First-principles data

| compound | symmetry | system | theory | remark | energy of formation [eV/atom] |
|---|---|---|---|---|---|
| ordered YSn$_{0.5}$Ge$_{0.5}$ | C2/m, monoclinic | 4 + 4 superlattice | DFT-PBEsol | - | -0.90 |
| V2RuPt | Pmmm | 2 + 2 superlattice | vdW-DF-cx | doubtful: it includes the strain energy of another functional's geometry | -0.35 |
| intermetallic Hf$_{2}$Ti$_{2}$In | Pmmn, orthorhombic | 2 + 2 superlattice | PET-OMat-S (machine-learned potential) | - | -0.06 |
| Sc$_{2}$AsS | R$\bar{3}$m, rhombohedral | - | vdW-DF2 | doubtful: it includes the strain energy of another functional's geometry | -1.70 |
| Nb3Zn | Pm-3n | - | DFT-HSE06 | doubtful: it includes the strain energy of another functional's geometry | 0.00 |
| ordered NbMo$_{2.5}$W$_{2.5}$ | P2/m, monoclinic | 1 + 1 superlattice | r2SCAN+SOC | doubtful: it includes the strain energy of another functional's geometry | -0.05 |
| strontium calcium niobium oxide SrCaNb$_{2}$O$_{6}$ | P4/mmm, tetragonal | 2 + 2 superlattice | vdW-DF-cx | doubtful: it includes the strain energy of another functional's geometry | -3.09 |
| Sc$_{4}$BC | P$\bar{4}$m2, tetragonal | 2 + 2 superlattice | DFT-PBEsol | - | -0.25 |